Q: What does MACE-MPA-0 (machine-learned potential) give for a neutral vacancy on the Sr sublattice (V_Sr) (site 1 of 2) in Sr2CaSnTe4 (strontium calcium tin telluride) (P2/m) (relative to the pure elements, supercell of 32 atoms)?
A: The defect formation enthalpy ΔHf is 3.75 eV.

Q: What does HSE give for Li at the Cu position (Li_Cu) (site 1 of 2) in kesterite Cu2ZnSnSe4 (1-in-8 replacement)?
A: The calculated E_gap (HOMO-LUMO) is 1.018 eV.

Q: What does SOGGA give for the (110) facet of MnRuNiAl intermetallic (F-43m) (d_slab = 4.1 Å)?
A: The net magnetization is 0.93 Bohr magnetons per atom.

Q: What does r2SCAN-L give for B at the C position (B_C) (next to 3 Nb and 1 Si) in TaNb2SiC4 (P3m1) (1-in-16 replacement)?
A: The substitution energy is 0.65 eV.

Q: What does r²SCAN give for Cd at the Pd position (Cd_Pd) in ScZr2PdCu2Al3 (Amm2) (1-in-4 replacement)?
A: The D(E) averaged from about 0.4 eV below to about 0.4 eV above EF is 0.555 states/eV per atom.

Q: What does HSE give for the (110) facet of ordered MgIn0.75Ga0.25 (P4/mmm) (d_slab = 4.5 Å) (remark: doubtful)?
A: The D(E) averaged from about 0.2 eV below to about 0.2 eV above EF is 0.310 states/eV per atom.

Q: What does r2SCAN+rVV10 give for Co at the Pt position (Co_Pt) in PtNi3GeSi3 (R3) (1-in-4 replacement)?
A: The substitution energy is -0.53 eV.

Task: estimate the r²SCAN result for As at the N position (As_N) (next to 2 Ga and 2 In) in ordered In0.4Ga0.4Al0.2N (Cm) (1-in-25 replacement).
Answer: substitution energy 2.54 eV